Simulation summary

formula & symmetry & system & method & remark & result \\
\hline
orthorhombic SrLa$_{2}$O$_{4}$ & Pnma & - & HSE06 & - & computed minimum direct band gap 4.75 eV \\
rhombohedral zinc orthoperiodate & R$\bar{3}$ & - & the study of doping limits (r²SCAN, against HSE06's band edges) & - & E$_{F}$ − E$_{V}$ at the p-type doping limit 1.68 eV \\
orthorhombic BeGaAl$_{2}$GeN$_{5}$ & Cmc2$_{1}$ & - & r²SCAN & - & compression modulus 203 GPa \\
monoclinic CaMg$_{5}$O$_{6}$ & C2/m & - & HSE06 & - & net magnetic moment μ 0.0 Bohr magnetons per atom \\
tetragonal LaPdGeO & P4/nmm & - & r²SCAN & - & cell volume per atom 19 A^3/atom \\
tetragonal lithium nickel vanadate & P4$_{1}$22 & - & r²SCAN+U & - & formation energy from the elements -2.1 eV atom⁻¹ \\
triclinic Al$_{3}$SbO$_{7}$ & P$\bar{1}$ & - & r²SCAN & - & shear modulus of elasticity 124 GPa; Young's modulus of elasticity 312 GPa \\
orthorhombic Cs$_{6}$Ag$_{3}$Ta$_{2}$SbTe$_{12}$ & Fddd & neutral silver-site vacancy (V$_{\mathrm{Ag}}$) & r²SCAN+rVV10 & - & vacancy-induced change in total magnetic moment 0.73 Bohr magnetons \\
MgAl2SiP4 & Pmn21 & - & the study of doping limits (r²SCAN, against HSE06's band edges) & - & E$_{F}$ − E$_{V}$ at the p-type doping limit 0.89 eV; depth of the n-type pinning level below the bottom of the conduction band 0.43 eV; lower of the two doping limits, each measured into the gap from its band edge 0.43 eV \\
Na3Er4Pd24AuO32 & Im-3 & - & r²SCAN & - & ρ$_{calc}$ 8.72 g/cm^3; formation energy with respect to competing phases 33 meV per atom \\
tetragonal Y$_{10}$Pt$_{5}$Sb & P4/nbm & - & r²SCAN & the magnetic order is undecided & net magnetic moment μ 0.1 Bohr magnetons per atom \\
monoclinic Cs$_{3}$Mo$_{2}$O$_{8}$ & C2/c & - & r²SCAN+U & - & ρ$_{calc}$ 4.14 g/cm^3; formation energy with respect to competing phases 78 meV per atom \\
orthorhombic K$_{2}$ReO$_{3}$ & Immm & - & PBEsol & - & ρ$_{calc}$ 4.89 g/cm^3; formation energy with respect to competing phases 126 meV per atom; DOS at the Fermi level 0.07 per eV per atom \\
rhombohedral Ba$_{3}$NiO$_{4}$ & R$\bar{3}$c & - & r²SCAN & - & formation energy from the elements -2.4 eV atom⁻¹ \\
monoclinic Cu$_{2}$Nb$_{3}$O$_{10}$ & P2$_{1}$/c & - & r²SCAN & - & formation energy from the elements -2.2 eV atom⁻¹ \\
trigonal rubidium perchlorate & P$\bar{3}$m1 & - & G0W0 from r²SCAN & - & computed G₀W₀ gap 10.07 eV \\
cubic CdZn$_{7}$Se$_{8}$ & F$\bar{4}$3m & - & HSE06 & - & computed energy gap 2.2 eV \\
monoclinic K$_{2}$VSbSe$_{2}$S$_{3}$ & P2$_{1}$/m & - & an optimally tuned hybrid (PBE-based) & - & tuned percentage of short-range HF exchange 32.6 %; Wannier function spread (tuning orbital) 2.17 Å² \\
AgCu2PS4 & Pmn21 & (230) surface & r²SCAN & perhaps lowered by a distortion & surface energy per unit area 0.3 J m-2 \\
Hf16Ta2CdGa4C12Bi4 & P2/m & - & r²SCAN & - & formation energy from the elements -0.8 eV atom⁻¹ \\
Ca4VO5 & I4/m & - & r²SCAN+U & - & net magnetic moment μ 0.0 Bohr magnetons per atom \\
tetragonal Ta$_{3}$Mo$_{2}$Bi$_{2}$ & P4/mmm & - & r²SCAN & - & ρ$_{calc}$ 12.46 g/cm^3; cohesive energy per atom 5.71 eV atom⁻¹; DOS at the Fermi level 0.424 per eV per atom \\
tetragonal SnGeSi$_{2}$ & I$\bar{4}$2d & - & r²SCAN & - & hydrogenic donor binding energy 20.1 meV; donor Bohr radius 24.4 angstrom; total (electronic + ionic) dielectric constant ε$_{0}$ for screening of a point charge 14.3 \\
Zn3Be8SiTe12 & P1 & - & r²SCANh & - & computed E$_{gap}$ with SO coupling 1.05 eV; ρ$_{calc}$ 5.10 g/cm^3; formation energy with respect to competing phases 101 meV per atom \\
tetragonal HfCo$_{4}$B$_{4}$ & I4$_{1}$/acd & - & r²SCAN & the magnetic order is undecided & largest atomic magnetic moment 0.74 Bohr magnetons; saturation magnetisation μ_0M_s 0.00 T; unsigned degree of spin polarisation at E$_{F}$ 0.00 %; lowest energy among non-FM spin configurations, referenced to FM -1 meV per magnetic atom \\
orthorhombic HfZr$_{7}$Si$_{10}$Se$_{2}$ & Amm2 & - & r²SCAN & - & ρ$_{calc}$ 5.92 g/cm^3; formation energy with respect to competing phases 11 meV per atom; cohesive energy per atom 5.82 eV atom⁻¹; DOS at the Fermi level 0.28 per eV per atom \\
ScMo3N6 & P63/mcm & (11-24) surface & r²SCAN & - & surface energy per unit area 2.8 J m-2 \\
HgZn3Te4 & P-43m & - & r²SCAN+rVV10 & - & cell volume per atom 30 A^3/atom \\
orthorhombic plumbous oxide & - & - & an optimally tuned hybrid (PBE-based) & - & tuned percentage of short-range HF exchange 16.8 %; Wannier function spread (tuning orbital) 2.97 Å² \\
tetragonal MgCdSiS$_{4}$ & I$\bar{4}$ & (110) face & r²SCAN+rVV10 & - & ionization energy 6.9 eV \\
cubic PtCu$_{7}$ & Fm$\bar{3}$m & (111) face & RPBE & - & RPBE-calculated hydrogen adsorption energy ΔE_H* -0.32 eV \\
Mg7Si2As2 & Fd-3m & - & r²SCAN+rVV10 & - & ρ$_{calc}$ 2.57 g/cm^3; cohesive energy per atom 3.00 eV atom⁻¹ \\